Crystal	Space group	Case	Theory	Result
Sn₃As₄	I4̄3d	at 20 gigapascals	DFT-PBEsol	average DOS within approximately ±0.4 eV of the Fermi level 0.526 states/eV per atom
Co₃Pd	P3̄m1	uniaxially strained by +3% along [0001]	DFT-PBEsol	average DOS within approximately ±0.4 eV of the Fermi level 1.055 states/eV per atom; spin polarization near EF -60.17 %; largest on-site spin moment 1.921 μ_B; strain-induced change in total energy 10.24 meV/atom; uniaxial stress (tension positive) 9.172 GPa